{"formula": "amorphous InGaZnO4 (cooled at 270 K/ps)", "case": "Zn atom (bonded to 5 O; to 4 O without the defect; 2.99 Å from the defect) at an O vacancy with one H 4.0 Å away (charge +1; as H on metal; the missing O was bonded to 1 In and 2 Zn; the metals nearest to the vacant site are Zn at 1.8 Å, In at 2.2 Å, Zn at 2.3 Å, In at 2.8 Å and Ga at 3.1 Å)", "xc": "r2SCAN", "remark": "not checked against measurements; a learned potential made the glass; includes a lasting rearrangement of the glass; without the cell's charged background, about 0.2 eV higher per unit of positive charge; with the core hole its sign may differ", "Zn 1s BE shift (initial state only) vs. mean Zn BE of the defect-free film [eV]": -0.25, "initial-state ΔBE(Zn 1s) vs. the same atom without the defect [eV]": 0.03}
{"formula": "amorphous indium zinc oxide with an atomic In:Zn ratio of 1:2", "case": "Zn atom (bonded to 4 O; 3.99 Å from the defect) at interstitial H (charge +1; as a hydroxyl; nearest metals In at 2.5 Å, In at 2.5 Å, In at 2.6 Å, In at 2.7 Å and In at 3.5 Å)", "xc": "r2SCAN", "remark": "not checked against measurements; a learned potential made the glass; includes a lasting rearrangement of the glass; without the cell's charged background, about 0.2 eV higher per unit of positive charge; with the core hole its sign may differ", "Zn 1s BE shift (initial state only) vs. mean Zn BE of the defect-free film [eV]": 0.14, "initial-state ΔBE(Zn 1s) vs. the same atom without the defect [eV]": 0.03}
{"formula": "In-Ga-Zn oxide (amorphous, 2:1:2 metal atomic ratio)", "case": "Zn atom (bonded to 4 O; 2.61 Å from the defect) at an O vacancy holding one H (charge +1; as H on metal; the missing O was bonded to 2 In and 1 Zn; nearest metals In at 2.1 Å, Zn at 2.5 Å, Zn at 2.6 Å, In at 2.7 Å and Zn at 3.2 Å)", "xc": "r2SCAN", "remark": "not checked against measurements; a learned potential made the glass; without the cell's charged background, about 0.2 eV higher per unit of positive charge; with the core hole its sign may differ", "Zn 1s BE shift (initial state only) vs. mean Zn BE of the defect-free film [eV]": 0.27, "initial-state ΔBE(Zn 1s) vs. the same atom without the defect [eV]": 0.01}
{"formula": "amorphous In-Ga-Zn oxide (In:Ga:Zn = 3:2:1)", "case": "Zn atom (bonded to 4 O; 3.76 Å from the defect) at interstitial H (charge -1; as H on metal; nearest metals Ga at 1.6 Å, In at 2.3 Å, Zn at 2.7 Å, In at 2.8 Å and In at 3.3 Å)", "xc": "r2SCAN", "remark": "not checked against measurements; a learned potential made the glass; usually not the lowest form at this charge; without the cell's charged background, about 0.2 eV higher per unit of positive charge; with the core hole its sign may differ", "Zn 1s BE shift (initial state only) vs. mean Zn BE of the defect-free film [eV]": 0.46, "initial-state ΔBE(Zn 1s) vs. the same atom without the defect [eV]": 0.09}
{"formula": "amorphous In-Ga-Zn oxide (In:Ga:Zn = 4:2:3)", "case": "Zn atom (bonded to 4 O; 3.10 Å from the defect) at an O vacancy with one H 3.7 Å away (charge -1; as H on metal; the missing O was bonded to 1 In, 1 Ga and 2 Zn; the metals nearest to the vacant site are Zn at 1.6 Å, In at 2.0 Å, In at 2.2 Å, Zn at 2.3 Å and Ga at 3.0 Å)", "xc": "r2SCAN", "remark": "not checked against measurements; a learned potential made the glass; it may ionize in a larger cell; metals trap two of the electrons, and in HSE06 such forms are almost never as stable as charge +1; without the cell's charged background, about 0.2 eV higher per unit of positive charge; with the core hole its sign may differ", "Zn 1s BE shift (initial state only) vs. mean Zn BE of the defect-free film [eV]": -0.15, "initial-state ΔBE(Zn 1s) vs. the same atom without the defect [eV]": -0.22}
{"formula": "amorphous gallium zinc oxide with an atomic Ga:Zn ratio of 1:2", "case": "Zn atom (with a share of the trapped electrons; neighbours O at 1.93, 2.03 and 2.07 Å; nearest metal Zn at 2.40 Å; 1.83 Å from the defect) at an O vacancy (charge 0; the missing O was bonded to 1 Ga and 3 Zn; nearest metals Zn at 1.7 Å, Zn at 1.8 Å, Zn at 1.9 Å, Ga at 3.0 Å and Zn at 3.2 Å)", "xc": "r2SCAN", "remark": "not checked against measurements; a learned potential made the glass; includes a lasting rearrangement of the glass; with the core hole its sign may differ", "Zn 1s BE shift (initial state only) vs. mean Zn BE of the defect-free film [eV]": 0.58, "initial-state ΔBE(Zn 1s) vs. the same atom without the defect [eV]": 0.34}
{"formula": "amorphous In-Ga-Zn oxide (In:Ga:Zn = 5:1:3)", "case": "Zn atom (bonded to 4 O; 3.87 Å from the defect) at an O vacancy (charge +2; the missing O was bonded to 1 In, 1 Ga and 1 Zn; nearest metals Ga at 1.8 Å, Zn at 2.1 Å, In at 2.4 Å, Zn at 3.3 Å and In at 3.4 Å)", "xc": "r2SCAN", "remark": "not checked against measurements; a learned potential made the glass; without the cell's charged background, about 0.2 eV higher per unit of positive charge; with the core hole its sign may differ", "Zn 1s BE shift (initial state only) vs. mean Zn BE of the defect-free film [eV]": 0.20, "initial-state ΔBE(Zn 1s) vs. the same atom without the defect [eV]": 0.09}
{"formula": "In-Ga-Zn oxide (amorphous, 1:1:4 metal atomic ratio)", "case": "Zn atom (bonded to 4 O; 3.07 Å from the defect) at interstitial H (charge +1; as a hydroxyl; nearest metals Zn at 2.3 Å, Ga at 2.4 Å, Zn at 2.5 Å, Ga at 2.6 Å and Zn at 3.1 Å)", "xc": "r2SCAN", "remark": "not checked against measurements; a learned potential made the glass; includes a lasting rearrangement of the glass; without the cell's charged background, about 0.2 eV higher per unit of positive charge; with the core hole its sign may differ", "Zn 1s BE shift (initial state only) vs. mean Zn BE of the defect-free film [eV]": -0.02, "initial-state ΔBE(Zn 1s) vs. the same atom without the defect [eV]": -0.08}
{"formula": "amorphous gallium zinc oxide with an atomic Ga:Zn ratio of 1:1", "case": "Zn atom (bonded to 5 O; 3.47 Å from the defect) at an O vacancy holding one H (charge +1; as H on metal; the missing O was bonded to 2 Ga and 1 Zn; nearest metals Zn at 1.9 Å, Ga at 2.0 Å, Ga at 3.1 Å, Zn at 3.3 Å and Zn at 3.5 Å)", "xc": "r2SCAN", "remark": "not checked against measurements; a learned potential made the glass; without the cell's charged background, about 0.2 eV higher per unit of positive charge; with the core hole its sign may differ", "Zn 1s BE shift (initial state only) vs. mean Zn BE of the defect-free film [eV]": -0.34, "initial-state ΔBE(Zn 1s) vs. the same atom without the defect [eV]": 0.51}
{"formula": "amorphous In-Zn oxide (In:Zn = 1:1)", "case": "Zn atom (bonded to 3 O and 1 H; to 4 O without the defect; 1.66 Å from the defect) at an O vacancy with one H 2.2 Å away (charge -1; as H on metal; the missing O was bonded to 2 In and 1 Zn; the metals nearest to the vacant site are Zn at 1.7 Å, In at 1.7 Å, In at 1.9 Å, Zn at 3.1 Å and Zn at 3.5 Å)", "xc": "r2SCAN", "remark": "not checked against measurements; a learned potential made the glass; it may ionize in a larger cell; metals trap two of the electrons, and in HSE06 such forms are almost never as stable as charge +1; without the cell's charged background, about 0.2 eV higher per unit of positive charge; with the core hole its sign may differ", "Zn 1s BE shift (initial state only) vs. mean Zn BE of the defect-free film [eV]": 0.59, "initial-state ΔBE(Zn 1s) vs. the same atom without the defect [eV]": 0.98}
{"formula": "amorphous indium zinc oxide with an atomic In:Zn ratio of 1:3", "case": "Zn atom (bonded to 4 O; to 5 O without the defect; 2.66 Å from the defect) at an O vacancy with one H 3.4 Å away (charge -1; as H on metal; the missing O was bonded to 3 In and 1 Zn; the metals nearest to the vacant site are In at 1.7 Å, Zn at 2.0 Å, Zn at 2.2 Å, Zn at 2.7 Å and Zn at 3.0 Å)", "xc": "r2SCAN", "remark": "not checked against measurements; a learned potential made the glass; it may ionize in a larger cell; metals trap two of the electrons, and in HSE06 such forms are almost never as stable as charge +1; without the cell's charged background, about 0.2 eV higher per unit of positive charge; with the core hole its sign may differ", "Zn 1s BE shift (initial state only) vs. mean Zn BE of the defect-free film [eV]": 0.22, "initial-state ΔBE(Zn 1s) vs. the same atom without the defect [eV]": 0.28}
{"formula": "amorphous In-Zn oxide (In:Zn = 1:5)", "case": "Zn atom (bonded to 4 O; 3.79 Å from the defect) at an O vacancy (charge +2; the missing O was bonded to 1 In and 2 Zn; nearest metals In at 2.1 Å, Zn at 2.3 Å, Zn at 2.4 Å, Zn at 3.1 Å and Zn at 3.1 Å)", "xc": "r2SCAN", "remark": "not checked against measurements; a learned potential made the glass; without the cell's charged background, about 0.2 eV higher per unit of positive charge; with the core hole its sign may differ", "Zn 1s BE shift (initial state only) vs. mean Zn BE of the defect-free film [eV]": 0.26, "initial-state ΔBE(Zn 1s) vs. the same atom without the defect [eV]": 0.07}
{"formula": "amorphous Ga-Zn oxide (Ga:Zn = 1:5)", "case": "Zn atom (with a share of the trapped electrons; neighbours O at 1.98, 2.07 and 2.09 Å; nearest metal Zn at 2.54 Å; 1.74 Å from the defect) at an O vacancy (charge 0; the missing O was bonded to 4 Zn; nearest metals Zn at 1.3 Å, Zn at 1.7 Å, Zn at 1.8 Å, Zn at 2.9 Å and Zn at 3.5 Å)", "xc": "r2SCAN", "remark": "not checked against measurements; a learned potential made the glass; with the core hole its sign may differ", "Zn 1s BE shift (initial state only) vs. mean Zn BE of the defect-free film [eV]": 0.48, "initial-state ΔBE(Zn 1s) vs. the same atom without the defect [eV]": 0.78}
{"formula": "amorphous In-Zn oxide (In:Zn = 2:1)", "case": "Zn atom (bonded to 4 O; 2.64 Å from the defect) at two interstitial H from a split H2 (charge 0; as one H on metal and a hydroxyl; the metals nearest to either H are Zn at 1.6 Å, Zn at 2.4 Å, In at 2.5 Å, Zn at 2.6 Å and In at 2.7 Å)", "xc": "r2SCAN", "remark": "not checked against measurements; a learned potential made the glass; with the core hole its sign may differ", "Zn 1s BE shift (initial state only) vs. mean Zn BE of the defect-free film [eV]": 0.16, "initial-state ΔBE(Zn 1s) vs. the same atom without the defect [eV]": 0.00}
{"formula": "In-Ga-Zn oxide (amorphous, 1:3:2 metal atomic ratio)", "case": "Zn atom (bonded to 5 O; 2.56 Å from the defect) at interstitial H (charge -1; as a hydroxyl; nearest metals Ga at 2.5 Å, Zn at 2.5 Å, Zn at 2.6 Å, Ga at 2.7 Å and In at 2.9 Å)", "xc": "r2SCAN", "remark": "not checked against measurements; a learned potential made the glass; metals trap two of the electrons, and in HSE06 such forms are almost never as stable as charge +1; includes a lasting rearrangement of the glass; without the cell's charged background, about 0.2 eV higher per unit of positive charge; with the core hole its sign may differ", "Zn 1s BE shift (initial state only) vs. mean Zn BE of the defect-free film [eV]": -0.20, "initial-state ΔBE(Zn 1s) vs. the same atom without the defect [eV]": 0.12}
{"formula": "In-Ga-Zn oxide (amorphous, 1:3:6 metal atomic ratio)", "case": "Zn atom (bonded to 3 O; to 4 O without the defect; 2.88 Å from the defect) at an O vacancy holding one H (charge -1; as H on metal; the missing O was bonded to 1 Ga and 3 Zn; nearest metals Zn at 1.5 Å, Ga at 1.7 Å, Zn at 2.0 Å, Zn at 2.3 Å and Ga at 3.4 Å)", "xc": "r2SCAN", "remark": "not checked against measurements; a learned potential made the glass; metals trap two of the electrons, and in HSE06 such forms are almost never as stable as charge +1; without the cell's charged background, about 0.2 eV higher per unit of positive charge; with the core hole its sign may differ", "Zn 1s BE shift (initial state only) vs. mean Zn BE of the defect-free film [eV]": 0.71, "initial-state ΔBE(Zn 1s) vs. the same atom without the defect [eV]": 0.34}